{"compound": "Ta₇NbC₄", "space_group": "Pm, no. 6", "method": "LAK", "remark": "doubtful: it includes the strain energy of another functional's geometry", "enthalpy of mixing ΔH_mix from the Pnma end members Nb₂C and Ta₂C [meV per atom]": 4.377}